Simulation summary

formula & case & functional & remark & result \\
\hline
(Al_Zr, V_O) defect pair at the 180° domain wall parallel to (100) in the polar orthorhombic Pca2₁ phase of ZrO2 & with the tetragonal pattern reversed and the polar layers in register, charge +1, defect at (0, 0, 0) and (0.25, -0.25, -0.25) of the non-polar parent's cell, 3-fold O site, one defect per 51 Å² of wall & r2SCAN+rVV10 & the defect changes its form as the wall passes & shortest bond length of Al in the energetically favored domain 1.83 Å; Bader charge of Al in its preferred domain 2.58 e \\
Al on the Hf sublattice at the 180° domain boundary on (100) in polar orthorhombic HfO2 (Pca2_1, No. 29) & with the tetragonal pattern reversed and the polar layers in register, charge -1, defect at (0, 0, 0) of the non-polar parent's cell, one defect per 51 Å² of wall & r2SCAN+rVV10 & - & distance from Al to its nearest bonded neighbor at the lowest-energy domain-wall site 1.83 Å; Bader atomic charge of Al in the minimum-energy configuration at the domain wall 2.59 e; shortest bond length of Al in the energetically favored domain 1.89 Å; Bader charge of Al in its preferred domain 2.59 e \\
(Al_Hf, V_O) defect pair at the 180° domain wall parallel to (010) in the polar orthorhombic Pca2₁ phase of Hf0.5Zr0.5O2 & with the tetragonal pattern reversed and the polar layers in register, which is locally Pbca, cations ordered in planes that alternate along c, charge +1, defect at (0, 0, 0) and (-0.25, -0.25, 0.25) of the non-polar parent's cell, 3-fold O site, one defect per 53 Å² of wall & r2SCAN+rVV10 & - & distance from Al to its nearest bonded neighbor at the lowest-energy domain-wall site 1.81 Å; Bader atomic charge of Al in the minimum-energy configuration at the domain wall 2.59 e; shortest bond length of Al in the energetically favored domain 1.81 Å; Bader charge of Al in its preferred domain 2.59 e \\